Simulation summary

Task: estimate the r2SCAN result for tetragonal ZrMnPd$_{6}$ (P4/mmm, no. 123).
Answer: volume dependence of the magnetic moment, ∂ln m/∂ln V 0.16 and hydrostatic bulk modulus 169 GPa

Q: What does r²SCAN+rVV10 give for monoclinic Ba$_{6}$AsP$_{2}$ (C2/m, no. 12)?
A: The volume dependence of the magnetic moment, ∂ln m/∂ln V is -0.83 and the hydrostatic bulk modulus is 12.1 GPa.

Task: estimate the r2SCAN result for CrGa (R-3m).
Answer: volume dependence of the magnetic moment, ∂ln m/∂ln V 1.06 and hydrostatic bulk modulus 88.6 GPa

Task: estimate the r2SCAN result for tetragonal MnAg$_{2}$Au (I4/mmm, no. 139).
Answer: volume dependence of the magnetic moment, ∂ln m/∂ln V 0.24 and hydrostatic bulk modulus 113 GPa

Q: What does r2SCAN give for trigonal Sc$_{9}$Ga$_{3}$O$_{2}$ (P$\bar{3}$m1, no. 164)?
A: The volume dependence of the magnetic moment, ∂ln m/∂ln V is 0.97 and the hydrostatic bulk modulus is 93.8 GPa.

Task: estimate the r²SCAN+U result for triclinic SrZnMn(PO$_{4}$)$_{2}$ (P$\bar{1}$, no. 2).
Answer: volume dependence of the magnetic moment, ∂ln m/∂ln V 0.04 and hydrostatic bulk modulus 81.3 GPa

Task: estimate the r2SCAN result for TiAgIn2 (P4/mmm).
Answer: volume dependence of the magnetic moment, ∂ln m/∂ln V 12.1 and hydrostatic bulk modulus 90.3 GPa

Task: estimate the r2SCAN result for Hf3FeAl3Si2 (P-62m).
Answer: volume dependence of the magnetic moment, ∂ln m/∂ln V 6.11 and hydrostatic bulk modulus 139 GPa

Q: What does r2SCAN give for cubic Nb$_{6}$FeAl (Pm$\bar{3}$, no. 200)?
A: The volume dependence of the magnetic moment, ∂ln m/∂ln V is 1.87 and the hydrostatic bulk modulus is 169 GPa.

Task: estimate the r2SCAN result for tetragonal W$_{4}$Mn (I4/m, no. 87).
Answer: volume dependence of the magnetic moment, ∂ln m/∂ln V 2.30 and hydrostatic bulk modulus 250 GPa

Q: What does r2SCAN give for tetragonal La$_{4}$Au (I4/mmm, no. 139)?
A: The volume dependence of the magnetic moment, ∂ln m/∂ln V is 0.96 and the hydrostatic bulk modulus is 36.8 GPa.

Q: What does r2SCAN give for orthorhombic Fe$_{4}$Ni$_{3}$Pt$_{4}$ (Immm, no. 71)?
A: The volume dependence of the magnetic moment, ∂ln m/∂ln V is 0.45 and the hydrostatic bulk modulus is 212 GPa.

Q: What does r2SCAN give for tetragonal Sc$_{2}$HfPd (P4/mmm, no. 123)?
A: The volume dependence of the magnetic moment, ∂ln m/∂ln V is 4.42 and the hydrostatic bulk modulus is 90.7 GPa.

Q: What does r²SCAN+U give for rhombohedral Ni$_{3}$Fe$_{2}$Sb(PO$_{4}$)$_{6}$ (R3, no. 146)?
A: The volume dependence of the magnetic moment, ∂ln m/∂ln V is 0.30 and the hydrostatic bulk modulus is 136 GPa.

Q: What does r2SCAN give for orthorhombic V$_{6}$CrFe (Cmmm, no. 65)?
A: The volume dependence of the magnetic moment, ∂ln m/∂ln V is 5.43 and the hydrostatic bulk modulus is 162 GPa.

Task: estimate the r2SCAN result for monoclinic CoNi$_{4}$Ru (C2/m, no. 12).
Answer: volume dependence of the magnetic moment, ∂ln m/∂ln V 1.01 and hydrostatic bulk modulus 221 GPa